DFT results

Crystal & Symmetry & Method & Remark & Energy of mixing from Ba2CdIn and Ba2NaIn in the Fm-3m structure [meV/atom] \\
\hline
Ba6Na2CdIn3 & Immm & HSE06 & doubtful: it includes the strain energy of another functional's geometry & -4.863 \\